First-principles data

| Formula | Case | Method | Remark | E$_{k}$(projectile) at t = 32.6 fs [eV] | E$_{k}$(projectile) at t = 39.9 fs [eV] | E$_{k}$(projectile) at t = 87.9 fs [eV] | E$_{k}$(projectile) at t = 227.4 fs [eV] | E$_{k}$(projectile) at t = 336.9 fs [eV] | E$_{k}$(projectile) at t = 498.9 fs [eV] |
|---|---|---|---|---|---|---|---|---|---|
| H-passivated Si(111) (one H per top Si) after 5.2 per nm² of H-to-F exchange | one impact of a neutral 25 eV Ar atom, normal incidence, impact parameters 1.28 Å to F (1.6 Å above the surface) and 1.25 Å to Si (0.1 Å below), slab at 0 K, depth measured from the topmost host atom, positive inward | r2SCAN molecular dynamics | one trajectory, not a mean | 16.07 | 13.54 | 3.58 | 0.91 | 0.18 | 0.49 |